Calculated properties

Within DFT (r2SCAN), cubic Zn<sub>2</sub>Si<sub>3</sub>O<sub>8</sub> (P4<sub>3</sub>32) is found to have a crystallographic density D<sub>x</sub> of 4.60 g/cm³, an energy above the convex hull of competing phases of 112 meV atom⁻¹ and a cohesive energy of 5.55 eV atom⁻¹.
Within r²SCAN+rVV10, rhombohedral HgGa<sub>4</sub>As<sub>4</sub>S (R3m) is found to have a crystallographic density D<sub>x</sub> of 5.85 g/cm³, an energy above the convex hull of competing phases of 17 meV atom⁻¹ and a cohesive energy of 3.23 eV atom⁻¹.
Within DFT (r2SCAN), orthorhombic Ag<sub>2</sub>MgGeO<sub>4</sub> (Pmn2<sub>1</sub>) is found to have a crystallographic density D<sub>x</sub> of 5.71 g/cm³, an energy above the convex hull of competing phases of 53 meV atom⁻¹ and a cohesive energy of 4.31 eV atom⁻¹.
Within DFT (r2SCAN), B2 TiNi (Pm-3m) is found to have a crystallographic density D<sub>x</sub> of 6.63 g/cm³, an energy above the convex hull of competing phases of 71 meV atom⁻¹, a cohesive energy of 5.00 eV atom⁻¹ and a DOS(E<sub>F</sub>) of 1.23 per eV per atom. Experiment gives it a density of 6.45 g/cm³ (high-temperature phase, Nitinol, near-equiatomic).
Within r²SCAN+rVV10, Sc3C2 (R-3m) is found to have a crystallographic density D<sub>x</sub> of 3.17 g/cm³, an energy above the convex hull of competing phases of 52 meV atom⁻¹, a cohesive energy of 6.21 eV atom⁻¹ and a DOS(E<sub>F</sub>) of 0.26 per eV per atom.
Within DFT (r2SCAN), orthorhombic LaAg<sub>4</sub>Si<sub>2</sub> (Cmmm) is found to have a crystallographic density D<sub>x</sub> of 7.78 g/cm³, an energy above the convex hull of competing phases of 37 meV atom⁻¹, a cohesive energy of 3.85 eV atom⁻¹ and a DOS(E<sub>F</sub>) of 0.34 per eV per atom.
Y5SbTe4 (I4/mmm) was studied in DFT (r2SCAN), where its crystallographic density D<sub>x</sub> equals 6.05 g/cm³, its energy above the convex hull of competing phases equals 22 meV atom⁻¹, its cohesive energy equals 4.74 eV atom⁻¹ and its DOS(E<sub>F</sub>) equals 0.45 per eV per atom.
cubic Ni<sub>7</sub>Cu (Fm-3m) was studied in DFT (r2SCAN), where its crystallographic density D<sub>x</sub> equals 9.29 g/cm³, its energy above the convex hull of competing phases equals 28 meV atom⁻¹, its cohesive energy equals 4.53 eV atom⁻¹ and its DOS(E<sub>F</sub>) equals 1.11 per eV per atom.
triclinic TaBr<sub>4</sub>Cl (P-1) was studied in DFT (r2SCAN), where its crystallographic density D<sub>x</sub> equals 4.50 g/cm³, its energy above the convex hull of competing phases equals 4 meV atom⁻¹ and its cohesive energy equals 3.59 eV atom⁻¹.
Within DFT (r2SCAN), monoclinic MgTi<sub>2</sub>Te<sub>4</sub> (C2/m) is found to have a crystallographic density D<sub>x</sub> of 5.64 g/cm³, an energy above the convex hull of competing phases of 19 meV atom⁻¹, a cohesive energy of 3.78 eV atom⁻¹ and a DOS(E<sub>F</sub>) of 0.24 per eV per atom.
tetragonal Y<sub>3</sub>MgAl (P4<sub>2</sub>nm) was studied in DFT (r2SCAN), where its crystallographic density D<sub>x</sub> equals 3.80 g/cm³, its energy above the convex hull of competing phases equals 72 meV atom⁻¹, its cohesive energy equals 3.72 eV atom⁻¹ and its DOS(E<sub>F</sub>) equals 0.85 per eV per atom.
Within DFT (r2SCAN), orthorhombic CaNb<sub>2</sub>O<sub>4</sub> (Pbcn) is found to have a crystallographic density D<sub>x</sub> of 5.47 g/cm³, an energy above the convex hull of competing phases of 17 meV atom⁻¹ and a cohesive energy of 6.67 eV atom⁻¹.
TiSn2O4 (P42/mbc) was studied in r²SCAN+rVV10, where its crystallographic density D<sub>x</sub> equals 5.47 g/cm³, its energy above the convex hull of competing phases equals 28 meV atom⁻¹ and its cohesive energy equals 5.58 eV atom⁻¹.
Within DFT (r2SCAN), orthorhombic Ca<sub>3</sub>SnF<sub>2</sub> (Pnma) is found to have a crystallographic density D<sub>x</sub> of 3.35 g/cm³, an energy above the convex hull of competing phases of 8 meV atom⁻¹ and a cohesive energy of 4.38 eV atom⁻¹.
trigonal SrHfTeO<sub>6</sub> (P312) was studied in DFT (r2SCAN), where its crystallographic density D<sub>x</sub> equals 6.12 g/cm³, its energy above the convex hull of competing phases equals 14 meV atom⁻¹ and its cohesive energy equals 5.61 eV atom⁻¹.
monoclinic ZrS<sub>3</sub> (P2<sub>1</sub>/m) was studied in r²SCAN+D4, where its crystallographic density D<sub>x</sub> equals 3.68 g/cm³ and its energy above the convex hull of competing phases equals -87 meV atom⁻¹. As measured, it has a density of 3.82 g/cm³.
monoclinic VNi<sub>5</sub> (C2/m) was studied in DFT (r2SCAN), where its crystallographic density D<sub>x</sub> equals 8.90 g/cm³, its energy above the convex hull of competing phases equals 21 meV atom⁻¹, its cohesive energy equals 4.78 eV atom⁻¹ and its DOS(E<sub>F</sub>) equals 0.94 per eV per atom.
D019 Ti<sub>3</sub>In (P6<sub>3</sub>/mmc) was studied in r²SCAN+rVV10, where its crystallographic density D<sub>x</sub> equals 5.92 g/cm³, its energy above the convex hull of competing phases equals 6 meV atom⁻¹, its cohesive energy equals 4.53 eV atom⁻¹ and its DOS(E<sub>F</sub>) equals 0.55 per eV per atom.
orthorhombic Rb<sub>2</sub>SeO<sub>4</sub> (Pnma) was studied in DFT (r2SCAN), where its crystallographic density D<sub>x</sub> equals 3.93 g/cm³, its energy above the convex hull of competing phases equals -161 meV atom⁻¹ and its cohesive energy equals 3.75 eV atom⁻¹. Experiment gives Rb2SeO4 (Pnma) a density of 3.9 g/cm³ (rhombic).
Within r²SCAN+U, cubic CaCu<sub>3</sub>Sn<sub>4</sub>O<sub>12</sub> (Im-3) is found to have a crystallographic density D<sub>x</sub> of 6.62 g/cm³ and an energy above the convex hull of competing phases of 21 meV atom⁻¹.
Within r²SCAN+U, orthorhombic La<sub>2</sub>CoO<sub>4</sub> (Cmce) is found to have a crystallographic density D<sub>x</sub> of 6.83 g/cm³ and an energy above the convex hull of competing phases of 13 meV atom⁻¹.
orthorhombic SnAs<sub>4</sub>O<sub>12</sub> (Pbcn) was studied in DFT (r2SCAN), where its crystallographic density D<sub>x</sub> equals 4.38 g/cm³, its energy above the convex hull of competing phases equals 40 meV atom⁻¹ and its cohesive energy equals 4.19 eV atom⁻¹.
Within DFT (r2SCAN), Ba3CdTa2O9 (P-3m1) is found to have a crystallographic density D<sub>x</sub> of 7.84 g/cm³, an energy above the convex hull of competing phases of -50 meV atom⁻¹ and a cohesive energy of 6.28 eV atom⁻¹.
Within r²SCAN+D4, monoclinic GeTeS (P2<sub>1</sub>/c) is found to have a crystallographic density D<sub>x</sub> of 4.40 g/cm³ and an energy above the convex hull of competing phases of 6 meV atom⁻¹. When GeTeS (β) is measured, the density is 4.7 g/cm³ (phase obtained by shock compression).